crystal	space group	system	functional	remark	result
MoOBr3 on the (111) surface of molybdenum	-	-	rev-vdW-DF2	this method missed its lab check; some starts fell apart, so it may be short-lived	adsorption energy E_ads (negative = bound) -5.64 eV; formation energy (reference phases: Mo(s), HBr(g), H2O(g), H2(g)) -6.33 eV
amorphous Ta3N5 with one added Ru atom	-	charge +3, Fermi level at mid-gap, mean over cells' lowest sites	HSE06 on r2SCAN geometries	not checked against measurements; a learned potential made the glass; the glass settled further in some cells	dissolution energy with respect to a free Ru atom -6.29 eV
yttrium-doped wurtzite AlN (8.33% of cation sites)	-	(0001) film at +2% biaxial strain, one quasi-random Al44Y4N48 cell	LDA	the same calculation in r2SCAN+rVV10 missed its lab check	high-frequency dielectric constant perpendicular to the c axis 4.81; electronic dielectric constant along [0001] 4.98
gas-phase GeHF3 fragmenting into GeHF2 and atomic fluorine	-	-	ωB97M-V//ωB97X-D3(BJ)	not checked against measurements	bond strength (BDE, 0 K) 5.41 eV
gas-phase dissociative ionization e⁻ + Ir(hfac)(cod) → Ir(cod) + hfac⁺ (rearranged) + 2 e⁻	-	cod: 1,5-cyclooctadiene, hfac: hexafluoroacetylacetonato	ωB97M-V//ωB97X-D3(BJ)	not checked against measurements	thermochemical threshold Eth(0 K) 15.44 eV
perovskite BaSnO3	-	(001) film at -1% biaxial strain, space group P4/mmm	DD-PBE0 on r2SCAN+rVV10 geometries	not checked against measurements; functionals give different space groups	calculated VBM–CBM gap 3.1 eV
hydroxylated m-ZrO2(-111), bridging OH coverage 4.5 nm⁻²	-	reaction O-H* + Hf(MeCp)2Me(OMe) → O-Hf(MeCp)2Me* + MeOH (Hf(MeCp)2Me(OMe) = methoxo(methyl)bis(methylcyclopentadienyl)hafnium), 1.33 nm² cell, gas at 10 Pa	transition-state theory on rev-vdW-DF2//r2SCAN+rVV10	this method missed its lab check on sticking probabilities; a lower path may exist; includes a rearrangement of the surface	log10 of the net rate per site in s⁻¹ at 150 °C, ignoring competing reactions 3.5; log10 of the net rate per site in s⁻¹ at 250 °C, ignoring competing reactions 2.1; log10 of the net rate per site in s⁻¹ at 350 °C, ignoring competing reactions 1.1; log10 of the net rate per site in s⁻¹ at 450 °C, ignoring competing reactions 0.4
clean MgO(100)	-	recoil ejection of O from the surface, kick along the outward normal to the O atom, which has 5 O-Mg bonds to the surface and is outermost, 1.41 nm² cell at 0 K, one trajectory after a recoil of 11.16 eV	r2SCAN molecular dynamics	-	potential energy change at 49.08 fs 8.89 eV; potential energy change at 60.08 fs 9.18 eV
gas-phase dissociative ionization e⁻ + Rh(allyl)(CO) → Rh(CO)⁺ + allyl + 2 e⁻	-	-	ωB97M-V//ωB97X-D3(BJ)	not checked against measurements; unsure, as CCSD(T) disagrees	thermochemical threshold Eth(0 K) 10.39 eV
WSi2	I4/mmm	vacancy-mediated migration of Na, on Si's site, paired with a vacancy of Si, rich limits set by the pure elements or spontaneous vacancies, ignoring other compounds	PBEsol on r2SCAN geometries	the same calculation in r2SCAN missed its lab check; may not be converged with the cell's size; diffusion in real samples may be far faster	activation energy for diffusion including vacancy formation in the tungsten-rich limit 2.60 eV; activation energy for diffusion including vacancy formation in the silicon-rich limit 3.27 eV
W substituting for Sc at the Σ5 (210)[001] symmetric tilt grain boundary in L12 Al3Sc	-	2.68 solute atoms per nm²	r2SCAN + Landauer transport	this method missed its lab check on pure metals' clean boundaries; may not be converged	excess specific resistance relative to the clean boundary 0.67 fΩ m²; RA 2.20 fΩ m²; average electron reflection coefficient 55.9 %; G/A (Landauer) 0.2539 ×10¹⁵ S/m²
bare Si0.75Ge0.25(001)-2×1 surface, epitaxially strained to silicon (−1.0%)	-	reaction PH3(g) → PH2* + H* (dissociative adsorption) at the two atoms of one dimer (bare Ge and bare Ge), 2.36 nm² cell	transition-state theory on HSE06-D3(BJ)//r2SCAN+rVV10	r2SCAN+rVV10 missed its lab check on barriers; one random arrangement of the alloy; the adsorbed state is at another site	log₁₀ of the first-order rate constant for reaction from the adsorbed state, in s⁻¹, at 400 °C 3.8; log₁₀ of the first-order rate constant for reaction from the adsorbed state, in s⁻¹, at 600 °C 5.8; log₁₀ of the first-order rate constant for reaction from the adsorbed state, in s⁻¹, at 800 °C 7.0; log₁₀ of the first-order rate constant for reaction from the adsorbed state, in s⁻¹, at 1000 °C 7.9
amorphous InGaZnO4 quenched at 3 K/ps	-	In atom (bonded to 6 O; to 5 O without the defect; 3.53 Å from the defect) at an O vacancy holding one H (charge +1; as H on metal; the missing O was bonded to 2 In, 1 Ga and 1 Zn; nearest metals In at 2.1 Å, Zn at 2.2 Å, Ga at 2.2 Å, In at 2.8 Å and Ga at 3.3 Å)	r2SCAN	such values missed their lab check, which had only other elements; a learned potential made the glass; includes a lasting rearrangement of the glass	C_Q(¹¹⁵In) 353 MHz; η (EFG) 0.65
a-In–Ga–Zn–O with cation ratio In:Ga:Zn = 1:1:2	-	O atom (bonded to 2 In, 1 Ga and 1 Zn; 3.24 Å from the defect) at an O vacancy holding two H (charge +2; as one H on metal and a hydroxyl; the missing O was bonded to 2 In and 2 Zn; nearest metals In at 2.0 Å, Zn at 2.5 Å, In at 2.8 Å, Zn at 3.1 Å and Zn at 3.5 Å)	r2SCAN	such values missed their lab check; a learned potential made the glass	nuclear quadrupole coupling constant C_Q of ¹⁷O 1.66 MHz; η (EFG) 0.85
H3PO4-induced splitting of Si(NH2)3-NHSi(CH3)3 (SiCN model cluster) at its Si–N bond under aqueous conditions	-	3 further explicit waters, etchant at 1 mol/L, associative path	ωB97M-V/SMD//B3LYP-D4	this method missed its lab check	ΔG(INT7) vs. separated reactants (adduct, 25 °C) -99.2 kJ/mol; Gibbs energy of the eighth transition state relative to the separated reactants (H transfer, 25 °C) -70.6 kJ/mol; Gibbs energy of the eighth intermediate relative to the separated reactants (adduct, 25 °C) -74.8 kJ/mol; Gibbs energy of the ninth transition state relative to the separated reactants (Si-N breaks, 25 °C) -54.8 kJ/mol; free energy of the product complex with respect to the isolated reactants at 25 °C -112.6 kJ/mol
In2O3 in the amorphous state	-	O atom (bonded to 4 In; 2.72 Å from the defect) at an O vacancy holding two H (charge +2; as one H on metal and a hydroxyl; the missing O was bonded to 4 In; nearest metals In at 2.1 Å, In at 2.5 Å, In at 2.8 Å, In at 2.9 Å and In at 3.5 Å)	r2SCAN	such values missed their lab check; a learned potential made the glass	nuclear quadrupole coupling constant C_Q of ¹⁷O 2.97 MHz; η (EFG) 0.86
amorphous SiO2 with 4.1 OH per nm²	-	MoCl5 adsorbed on a full inhibitor layer of butyl(dimethylamino)dimethylsilane (bound by SiMe2(nBu)(NMe2) + H* → SiC6H15* + C2H7N; 2.1 per nm²), 1.45 nm² cell	transition-state theory on r2SCAN+rVV10	not checked against measurements; one patch of a glass that a learned potential made; the slab has a lower form; with estimated vibrations	molecular desorption activation energy from the local Arrhenius slope at 400 °C 0.53 eV; log₁₀ of the Arrhenius prefactor for desorption of the intact molecule, in s⁻¹, at 400 °C 16.5; log10 k_des (k_des in s⁻¹) for desorption of the intact molecule at 250 °C 11.4; log10 k_des (k_des in s⁻¹) for desorption of the intact molecule at 400 °C 12.6
zinc-blende AlAs	F-43m	substitutional C impurity at the As site paired with a substitutional O impurity at the As site, in its lowest form at each charge	DD-r2SCAN	the pair may not be bound; not checked against measurements	(0/2-) CTL above the VBM 1.93 eV; pressure coefficient of the energy separation from the VBM up to the (0/-2) level -11 meV/GPa; d[EC − ε(0/-2)]/dP -8 meV/GPa
an isolated pair of neutral K and Sb atoms	-	lowest electronic state found, positive if the Sb end is positive	scalar-relativistic r2SCAN	-	dipole moment at R = 2 Å -6.60 D; dipole moment at R = 2.2 Å -6.95 D; dipole moment at R = 2.4 Å -7.66 D; dipole moment at R = 2.6 Å -8.38 D; dipole moment at R = 2.8 Å -8.27 D
4H-SiC	P63mc	vacancy of Si next to interstitial F, 4H polytype, charge -2, spin 1/2, on the quasi-cubic site of Si, about Cs symmetry, nucleus: F with 1 C at 1.42 Å, part of the defect, 2.37 Å from the atom with the most spin	HSE06	in a test radical the isotropic part was over 25% off the all-electron value	Fermi contact hyperfine constant for ¹⁹F 129 MHz; ¹⁹F axial hyperfine parameter (A∥ − a_iso)/2 60.8 MHz
clean Co(0001) surface	-	Cl atom (in Cl2MoO; bonded to Mo) of the adsorbed product of the step MoO2Cl2 → MoOCl2* + O*, coverage 1.19 per nm²	RPBE ΔSCF on r2SCAN+rVV10 geometries	not checked against measurements; the product may have lower forms	Cl 2p3/2 CLS vs. Mo-bonded Cl in gas-phase MoO2Cl2 (WF of the adsorbate-free surface added) -3.39 eV
Cl⁻ + Mo(CF3)Cl4⁺ (rearranged) ion-pair channel of gas-phase Mo(CF3)Cl5 under electron impact	-	-	B2GP-PLYP-D3(BJ)//ωB97X-D3(BJ)	not checked against measurements	thermochemical threshold Eth(0 K) 6.79 eV
rocksalt-structured MgO/BeO superlattice with (110) interfaces	-	2 and 2 cation planes in turn, stress-free, space group P1, pseudocubic axes a ≤ b	PBEsol	the same calculation in r2SCAN+rVV10 missed its lab check; the rock-salt cell is probably only metastable	soft-mode frequency along the a axis 200 cm^-1; wavenumber of the soft transverse optical phonon polarised along b 364 cm^-1; c-axis soft-mode frequency 256 cm^-1; fractional soft-mode contribution to ε_ion along a 0.16; b-axis soft-mode contribution normalized to the b-axis ionic dielectric constant 0.10; Δε_soft/ε_ion along c 0.13
slab of AlN(0001) passivated with NH2 on ¾ of its uppermost Al atoms and NH3 on the remaining ¼, at an added HF coverage of 6.0 per nm²	-	1.00 nm² cell	r2SCAN+rVV10	from a provisional projection; the polar slab has an unscreened field	average ICOHP of the H-N bonds for added H coordinated to 1 N -8.74 eV; mean H-N bond order (ICOBI) for added H bonded to 1 N 0.84